{"formula": "amorphous In-Ga-Zn oxide (In:Ga:Zn = 1:3:6)", "case": "O atom (bonded to 1 Ga and 3 Zn; 3.66 Å from the defect) at an O vacancy (charge 0; the missing O was bonded to 1 In, 1 Ga and 2 Zn; nearest metals In at 1.6 Å, Ga at 1.9 Å, Zn at 2.1 Å, Zn at 2.1 Å and Zn at 3.5 Å)", "xc": "LAK on r2SCAN geometries", "remark": "such values missed their lab check; a learned potential made the glass", "electric quadrupole coupling constant C_Q of the O-17 nucleus [MHz]": 2.35}
{"formula": "In2O3 in the amorphous state", "case": "O atom (bonded to 3 In at 2.03 to 2.09 Å), non-defective cell, melt-quench realization 6", "xc": "r2SCAN with semicore states", "remark": "such values missed their lab check; a learned potential made the glass", "electric quadrupole coupling constant C_Q of the O-17 nucleus [MHz]": 5.02}
{"formula": "amorphous Ga-Zn-O with Ga:Zn = 5:1", "case": "O atom (bonded to 2 Ga and 1 Zn; 3.94 Å from the defect) at interstitial H (charge -1; as a hydroxyl; nearest metals Ga at 2.4 Å, Ga at 2.5 Å, Ga at 2.5 Å, Ga at 2.7 Å and Ga at 2.9 Å)", "xc": "r²SCAN", "remark": "such values missed their lab check; a learned potential made the glass; metals trap two of the electrons; includes a lasting rearrangement of the glass", "electric quadrupole coupling constant C_Q of the O-17 nucleus [MHz]": 4.95, "electric field gradient asymmetry parameter": 0.88}
{"formula": "amorphous Ga-Zn oxide (Ga:Zn = 1:2)", "case": "O atom (bonded to 3 Zn; 3.08 Å from the defect) at an O vacancy (charge +2; the missing O was bonded to 1 Ga and 3 Zn; nearest metals Zn at 2.5 Å, Zn at 2.7 Å, Zn at 2.8 Å, Zn at 2.9 Å and Ga at 3.0 Å)", "xc": "HSE06 on r2SCAN geometries", "remark": "such values missed their lab check; a learned potential made the glass; includes a lasting rearrangement of the glass", "electric quadrupole coupling constant C_Q of the O-17 nucleus [MHz]": 4.40}
{"formula": "amorphous In-Ga-O with In:Ga = 1:1", "case": "O atom (bonded to 2 In and 2 Ga; 3.08 Å from the defect) at interstitial H (charge -1; as a hydroxyl; nearest metals Ga at 2.3 Å, Ga at 2.6 Å, In at 2.6 Å, In at 2.9 Å and Ga at 3.1 Å)", "xc": "LAK on r2SCAN geometries", "remark": "such values missed their lab check; a learned potential made the glass; metals trap two of the electrons, and in HSE06 such forms are almost never as stable as charge +1; includes a lasting rearrangement of the glass", "electric quadrupole coupling constant C_Q of the O-17 nucleus [MHz]": -3.68}
{"formula": "amorphous In-Zn-O with In:Zn = 1:2", "case": "O atom (of a hydroxyl; neighbours Zn at 2.05 Å (which has 5 O), In at 2.17 Å (6 O), Zn at 2.38 Å (5 O); H at 0.966 Å; 0.97 Å from the defect) at interstitial H (charge -1; as a hydroxyl; nearest metals Zn at 2.5 Å, In at 2.8 Å, Zn at 2.9 Å, Zn at 3.1 Å and In at 3.1 Å)", "xc": "LAK on r2SCAN geometries", "remark": "such values missed their lab check; a learned potential made the glass; it may ionize in a larger cell; metals trap two of the electrons, and in HSE06 such forms are almost never as stable as charge +1", "electric quadrupole coupling constant C_Q of the O-17 nucleus [MHz]": -7.43, "electric field gradient asymmetry parameter": 0.20}
{"formula": "amorphous In-Zn-O with In:Zn = 2:1", "case": "O atom (bonded to 3 In and 1 Zn; 3.25 Å from the defect) at interstitial H (charge -1; as a hydroxyl; nearest metals Zn at 2.3 Å, Zn at 2.4 Å, Zn at 2.7 Å, In at 2.7 Å and In at 3.0 Å)", "xc": "LAK on r2SCAN geometries", "remark": "such values missed their lab check; a learned potential made the glass; it may ionize in a larger cell; metals trap two of the electrons, and in HSE06 such forms are almost never as stable as charge +1; the sign means little, as η is near 1", "electric quadrupole coupling constant C_Q of the O-17 nucleus [MHz]": 1.90}
{"formula": "Ga2O3 in the amorphous state", "case": "O atom (bonded to 3 Ga; 2.84 Å from the defect) at an O vacancy (charge +2; the missing O was bonded to 4 Ga; nearest metals Ga at 2.0 Å, Ga at 2.1 Å, Ga at 2.5 Å, Ga at 2.7 Å and Ga at 3.1 Å)", "xc": "LAK on r2SCAN geometries", "remark": "such values missed their lab check; a learned potential made the glass", "electric quadrupole coupling constant C_Q of the O-17 nucleus [MHz]": 4.04}
{"formula": "a-In–Ga–Zn–O with cation ratio In:Ga:Zn = 2:1:3", "case": "O atom (bonded to 1 In and 2 Ga; 3.41 Å from the defect) at an O vacancy holding one H (charge -1; as H on metal; the missing O was bonded to 2 In and 1 Ga; nearest metals In at 1.9 Å, Ga at 1.9 Å, In at 2.4 Å, Zn at 2.6 Å and Zn at 3.3 Å)", "xc": "LAK on r2SCAN geometries", "remark": "such values missed their lab check; a learned potential made the glass; it may ionize in a larger cell; metals trap two of the electrons, and in HSE06 such forms are almost never as stable as charge +1", "electric quadrupole coupling constant C_Q of the O-17 nucleus [MHz]": 3.49}
{"formula": "amorphous Ga-Zn-O with Ga:Zn = 2:1", "case": "O atom (bonded to 2 Ga and 2 Zn; to 2 Ga and 1 Zn without the defect; 2.57 Å from the defect) at an O vacancy with one H 3.6 Å away (charge -1; as H on metal; the missing O was bonded to 2 Ga and 1 Zn; the metals nearest to the vacant site are Ga at 1.5 Å, Ga at 1.6 Å, Zn at 2.1 Å, Ga at 3.2 Å and Ga at 3.2 Å)", "xc": "HSE06 on r2SCAN geometries", "remark": "such values missed their lab check; a learned potential made the glass; metals trap two of the electrons; includes a lasting rearrangement of the glass", "electric quadrupole coupling constant C_Q of the O-17 nucleus [MHz]": 5.03}
{"formula": "a-In–Ga–Zn–O with cation ratio In:Ga:Zn = 2:3:1", "case": "O atom (bonded to 2 In and 2 Zn; 3.19 Å from the defect) at an O vacancy holding one H (charge +1; as H on metal; the missing O was bonded to 1 In, 2 Ga and 1 Zn; nearest metals Ga at 1.8 Å, Zn at 2.2 Å, In at 2.4 Å, Ga at 3.1 Å and Zn at 3.5 Å)", "xc": "HSE06 on r2SCAN geometries", "remark": "such values missed their lab check; a learned potential made the glass; includes a lasting rearrangement of the glass", "electric quadrupole coupling constant C_Q of the O-17 nucleus [MHz]": -3.48}
{"formula": "amorphous In-Ga-O with In:Ga = 1:2", "case": "O atom (bonded to 3 Ga; 2.86 Å from the defect) at interstitial H (charge -1; as a hydroxyl; nearest metals Ga at 2.5 Å, Ga at 2.6 Å, In at 2.6 Å, Ga at 2.8 Å and In at 2.8 Å)", "xc": "r²SCAN", "remark": "such values missed their lab check; a learned potential made the glass; metals trap two of the electrons, and in HSE06 such forms are almost never as stable as charge +1; includes a lasting rearrangement of the glass", "electric quadrupole coupling constant C_Q of the O-17 nucleus [MHz]": 5.07, "electric field gradient asymmetry parameter": 0.67}